Simulation summary

SevenNet-0 (machine-learned potential) predicts that KScHfSnO6 (Pm, monoclinic) (remark: doubtful: the cell and its end members may not have kept one structure) has an E_mix (ref. KScSn2O6 and KScHf2O6, both Pmm2) of -4.856 meV per atom.